- Au9CuIn2 (space group #123), gallium-for-gold substitution (site 4 of 4), 1 of 18 replaced: r2SCAN meta-GGA electronic density of states near the Fermi level (within about 0.4 eV) 0.278 states/eV per atom